r2SCAN predicts that NiAl (CsCl prototype), Σ3 (112)[1-10] symmetric tilt grain boundary, W on Ni site (on a Ni site at a distance of 1.3 Å from the grain boundary plane, 1 solute atom per 0.80 nm² of boundary) (remark: not checked against measurements) has a solute binding energy relative to a substitutional site in bulk NiAl, negative if bound of -0.31 eV.

PBEsol gives P substituting for Ni at the coincidence interface of NiAl(110) with bcc Ta(110) (interfacial solute density of one atom per 0.70 nm², 2:3 surface cells in coincidence at 0°, tantalum layer strained by 0.1% and 0.1%) (remark: not checked against measurements; an idealized interface, with no sites tried inside the Ta; the solute relaxes over 1 Å off that site) a min E_seg vs. substitutional solute in bulk NiAl (E_seg < 0: segregation favored) of -2.18 eV.